Computed values

LiPd2O4 (Imma, #74) | r2SCAN meta-GGA | shortest Pd–O distance: 2.01 angstrom | shortest Li–O distance: 2.03 angstrom
C12H18N8O6 (P-1, #2) | r²SCAN+rVV10 | mean Bader effective charge QB of C: 0.53 e | mean Bader effective charge QB of H: 0.18 e | mean Bader effective charge QB of O: -0.58 e | mean Bader effective charge QB of N: -0.77 e
WPd8 (I4/mmm, #139) | r2SCAN meta-GGA | real part of the dielectric function at 633 nm: -9.8 | imaginary dielectric function ε2(633 nm): 37
BiMg30NiO32 (Pmmm, #47) | r²SCAN+U | electron density-of-states effective mass: 0.52 mₑ | effective conduction band density of states (300 K): 9.5e+18 per cm³ | energy offset of the next same-spin conduction band: 0.55 eV | spin splitting between the conduction band edges: 0.01 eV | mdh*: 9.3 mₑ | NV (300 K): 7.1e+20 per cm³